DFT results

compound; symmetry; method; remark; magnetic moment per atom [Bohr magnetons per atom]
Ac3BiO6; P3m1; r²SCAN; -; 0.00
BOBr; I4/m; r²SCAN; -; 0.00
monoclinic TaBr5; C2/m; r2SCAN+rVV10; -; 0.00
LiFeAlH6; R3; r²SCAN; -; 0.00
cubic Cs3SbS4; I-43m; r2SCAN+rVV10; -; 0.00
orthorhombic CsCu3TiS4; C222_1; r2SCAN+rVV10; -; 0.00
rhombohedral YAuO2; R-3m; r2SCAN+rVV10; -; 0.00
Sc3AlO; Pm-3m; PBE; -; 0.00
tetragonal KBa2SnS4Cl; I4/mcm; PBE; -; 0.00
monoclinic Cs3GaF6; C2/m; r2SCAN+rVV10; -; 0.00
rhombohedral SrCd(CO3)2; R-3; r²SCAN; -; 0.00
tetragonal NaBaO; P4/nmm; r²SCAN; -; 0.00
orthorhombic Na3GaP2; Ibam; r²SCAN; -; 0.00
orthorhombic KSrCl3; Pnma; r²SCAN; -; 0.00
tetragonal Li5AgBi2; I-42d; PBE; -; 0.00
MnCo2Pt; P4/mmm; r²SCAN; -; 2.02
cubic K2CaC4; Pn-3m; r²SCAN; -; 0.00
monoclinic SrLaMnN4; P2_1/m; r²SCAN; -; 0.00
tetragonal KNp2O6; P4/mmm; r²SCAN; -; 0.33
monoclinic SrCaVO4; C2; r2SCAN+U; -; 0.00
tetragonal SrCo2B2; I4/mmm; r²SCAN; -; 0.00
hexagonal PaPt3; P6_3/mmc; r²SCAN; -; 0.00
tetragonal LiTmTe2; I-42d; r2SCAN+rVV10; 4f moments left out; 0.00
tetragonal YSe2; P4/nmm; PBE; -; 0.00